CuCrGeS4 [Imma], at 600 K
functional: r²SCAN
lattice thermal conductivity: 4.3 W/(m K)
isotopically pure lattice thermal conductivity: 4.3 W/(m K)
lattice thermal conductivity in 100 nm grains: 2.6 W/(m K)
lattice thermal diffusivity: 1.9 mm²/s
isochoric heat capacity: 2.30 MJ/(m³ K)
heat capacity weighted anharmonic linewidth percent of frequency: 3.2